DFT results

At the the study of a defect (r2SCAN, against HSE06's band edges) level, substitutional P on the S site in MgCdS2 in P-4m2 shows an E_f(defect) at E_F = (E_V + E_C)/2 for the most favorable chemical potentials of 1.68 eV.

At the the study of a defect (r2SCAN, against HSE06's band edges) level, a Co interstitial in CuHg2BSe4 in I-4 shows an E_f(defect) at E_F = (E_V + E_C)/2 for the most favorable chemical potentials of 1.51 eV and an interstitial E_f at E_F = E_g/2 (elemental chemical potential) of 0.93 eV.

At the the study of a defect (r2SCAN+rVV10, against HSE06's band edges) level, interstitial Zn in Sn3S4 in C2/m shows an E_f(defect) at E_F = (E_V + E_C)/2 for the most favorable chemical potentials of 0.03 eV and an interstitial E_f at E_F = E_g/2 (elemental chemical potential) of -1.39 eV.

At the the study of a defect (r2SCAN, against HSE06's band edges) level, substitutional Mo on the Ti site in layered perovskite La2Ti2O7 in P2_1 shows an E_f(defect) at E_F = (E_V + E_C)/2 for the most favorable chemical potentials of -1.42 eV.

At the the study of a defect (r2SCAN, against HSE06's band edges) level, substitutional Ru on the P site in beta-ZnP2 in P2_1/c shows an E_f(defect) at E_F = (E_V + E_C)/2 for the most favorable chemical potentials of 3.69 eV.

At the the study of a defect (r2SCAN, against HSE06's band edges) level, Co on Ti's site in Ti9SnO20 in C2/m shows an E_f(defect) at E_F = (E_V + E_C)/2 for the most favorable chemical potentials of 0.60 eV.

According to the study of a defect (r2SCAN, against HSE06's band edges), substitutional Al on the Zn site in chalcopyrite ZnSiP2 has an E_f(defect) at E_F = (E_V + E_C)/2 for the most favorable chemical potentials of 0.02 eV.

At the the study of a defect (r2SCAN, against HSE06's band edges) level, interstitial Zn in CuHg2AlSe4 in I-4 shows an E_f(defect) at E_F = (E_V + E_C)/2 for the most favorable chemical potentials of 1.10 eV and an interstitial E_f at E_F = E_g/2 (elemental chemical potential) of -0.08 eV.